crystal	space group	case	experiment	method	result
NbO2	C2/m	-	-	DFT (PBEsol)	density of states within about 0.4 eV of the Fermi level 0.315 states/eV per atom
Al$_{2}$NiRu	#123	copper at the ruthenium position, 1 in 8	-	DFT (PBE)	lattice constant a 2.991 Å; lattice constant c 5.748 Å; mean distance from the doped site to its 14 nearest neighbours 2.739 Å; change in volume per atom -0.426 %
beta-PbO	Pbcm	-	band gap 2.7 eV (β-PbO massicot, orthorhombic)	HSE06@PBE	computed widest gap near the Fermi level 2.971 eV; computed gap between filled and empty levels 2.971 eV
rock-salt TiN	Fm-3m	(110) surface, 10.5 Å film	-	BLYP	density of states within about 0.2 eV of the Fermi level 0.496 states/eV per atom
Hf$_{2}$LaNaO$_{6}$	#121	-	-	SCAN	computed band gap 4.6 eV
Zn$_{2}$GeO$_{4}$(110) slab	#122	12.6 Å film	bulk Zn2GeO4 (R-3): band gap 4.68 eV	DFT (PBE)	computed band gap 2.1 eV
Ca$_{4}$SiGe(101) slab	#123	16.4 Å film	-	RPBE	ionization energy 2.7 eV
BiSrSbO$_{6}$(11-20) slab	#149	5.4 Å film	-	DFT (PBEsol)	mean distance to the nearest neighbour 2.001 Å; distance between the film's outermost nuclei 4.819 Å; shortest distance between two atoms 1.851 Å